{"formula": "SnTaTe4", "case": "two-dimensional structure, biaxial strain ε∥ = +3%", "xc": "GGA-PBEsol", "calculated bandgap [eV]": 0.00}
{"formula": "orthorhombic Cu7Ag2NiPt2", "sg": "Pmm2", "case": "+2% biaxial strain in (001), no Poisson relaxation", "xc": "LDA", "calculated bandgap [eV]": 0.00}